Computed values

Calculations on surface-bound NH₂ on the (10-11) facet of ruthenium (in-plane cell area 0.93 nm²) with optB88-vdW//rev-vdW-DF2 yield a mean energy of formation per adsorbate from NH₃(g) and H₂(g) at 15.1 per nm² of 0.02 eV.
Calculations on atomic C adlayer on Co(0001) (in-plane cell area 0.85 nm²) with rev-vdW-DF2 (remark: not checked against measurements; the surface itself rearranges; lies above a mixture of thinner and denser layers in rev-vdW-DF2) yield a mean energy of formation per adsorbate from CH₄(g) and H₂(g) at 7.1 per nm² of 1.76 eV and a mean energy of formation per adsorbate from CH₄(g) and H₂(g) at 9.4 per nm² of 1.69 eV.